Simulation summary

crystal & system & functional & remark & adsorbed-product state energy with respect to the isolated reactants [eV] \\
\hline
bare Ru(0001) & reaction Ru(acac)2(CO)2 → Ru(acac)2(CO)* + CO* (Ru(acac)2(CO)2 = bis(acetylacetonato)dicarbonylruthenium) at a full inhibitor layer of acetic acid (bound by AcOH → C2H3O2* + ½ H2; 7.6 per nm²), less one molecule per cell,, 1.57 nm² cell & optB88-vdW//r2SCAN+rVV10 & not checked against measurements; the inhibitors move aside, over an unknown barrier & 0.72 \\